ZnAlGaO4 (#227), random substitutional alloy
functional: HSE
calculated energy band gap: 5.18 eV

TiHfP(11-20) (#189), Ti-terminated, with 2 Hf beneath and, on the other side, terminated by 2 Ti, with 3 P beneath
functional: r²SCAN
mean E_surf: 2.10 J/m^2
mean direction-averaged surface stress (tensile positive): 2.1 N/m

Zn2MgSe3 (#9), antisite zinc on the selenium sublattice (ZnSe), Wyckoff position 4a (0.37, 0.24, 0.63)
functional: DD-RSH-CAM
remark: further charges may be stable
(2+/+) level relative to the valence band maximum: 2.10 eV
(2+/+) level's depth below the conduction band minimum: 1.41 eV
(+/0) level relative to the valence band maximum: 2.26 eV
(+/0) level's depth below the conduction band minimum: 1.26 eV
(0/-) level relative to the valence band maximum: 3.06 eV
(0/-) level's depth below the conduction band minimum: 0.46 eV

Ru2Ca4O9(100) (#14), terminated by half a layer of Ca, with O and Ca beneath, from the bulk band edges
functional: HSE
ionization potential (IP): 3.81 eV